First-principles data

With optB88-vdW//rev-vdW-DF2, we obtain for CH₃CH₂CH₂CH₃/Co(0001) (remark: the same calculation in rev-vdW-DF2 missed its lab check) a ΔE_ads (negative for stable adsorption) of -0.55 eV and a formation energy w.r.t. CH₄(g) + H₂(g) of 1.41 eV.